PET-MAD-S 1.6 (machine-learned potential) run on rutile hafnium oxide finished: maximum zone-centre phonon frequency ω_max of the modelled cell = 799.2 1/cm
PBEsol run on Sc2AlO (P63/mmc) finished: elastic constant C33 = 220.7 GPa, elastic constant C44 = 91.84 GPa, Hill-averaged Poisson ratio = 0.209, polycrystalline longitudinal sound velocity = 7.889 km/s, transverse elastic wave velocity in the polycrystal = 4.787 km/s, Debye characteristic temperature from elastic data = 633.9 K
MACE-MPA-0 (machine-learned potential) run on B20 PtAl (P213), +2.4% uniaxial strain along [111] finished: lowest Γ-point phonon frequency excluding acoustic modes (imaginary reported as negative) = 82.34 1/cm
optB88-vdW run on TaVMoRu (P4mm, No. 99) finished: atomic volume = 15.2 Å^3/atom
rVV10 run on Sn3WS2Se3 (P3m1) finished: elastic constant C44 = 8.82 GPa, Hill-averaged Poisson ratio = 0.300
r²SCAN run on Cu5Sn (R32), on the lattice of Cu5Ge finished: electronic density of states near the Fermi level (within about 0.2 eV) = 0.253 states/eV per atom, Drude ħω_p (rms average over x, y and z) = 7.066 eV, basal-plane Drude plasma energy ħω_p = 7.153 eV, intraband plasma energy for polarisation parallel to the c axis = 6.890 eV, ⟨ρλ⟩ (orientational average) = 9.790 10⁻¹⁶ Ω m², bulk resistivity × MFP, basal plane = 9.155 10⁻¹⁶ Ω m²
HISS run on Cd3Ag (Cmmm, No. 65) (remark: without LO-TO splitting) finished: maximum zone-center phonon frequency (no LO-TO splitting) = 150 1/cm
r²SCAN run on PbSnSSe (R3m, No. 160), uniaxially strained by +1.6% along [1-100] finished: unit-cell edge length a = 4.285 angstrom, unit cell dimension c = 41.52 angstrom, calculated density = 6.653 g/cm3, average nearest-neighbor distance = 2.869 angstrom, smallest first-neighbour distance of sulfur = 2.802 angstrom, maximum distance from S to its first-shell neighbors = 3.148 angstrom
PBEsol run on CuHg2InTe4 (Cm, No. 8) finished: atomic volume = 31.9 Å^3/atom
BEEF-vdW run on Ga4NP2As (Cm, No. 8) (remark: without LO-TO splitting) finished: maximum zone-center phonon frequency (no LO-TO splitting) = 529 1/cm
PBEsol+SOC run on ZrTiVS6 (P3m1, No. 156) finished: electronic density of states near the Fermi level (within about 0.2 eV) = 0.251 states/eV per atom, largest atomic spin magnetic moment = 1.096 μ_B, magnitude of the largest atomic orbital magnetic moment = 0.012 μ_B
CAM-B3LYP+SOC run on ordered Al1.5Ga0.5SbBi (Fmm2, No. 42), uniaxially strained by -1% along [010] finished: atomic volume = 30.2 Å^3/atom